compound, case, functional, remark, reaction energy from the separated reactants to the adsorbed products [eV]
clean Ru(0001) surface, "reaction AlMe3 → AlMe2* + Me* (AlMe3 = trimethylaluminium) at a full inhibitor layer of aniline (bound by aniline → C6H6N* + ½ H2; 1.9 per nm²), 1.57 nm² cell", r2SCAN+rVV10, not checked against measurements, -1.68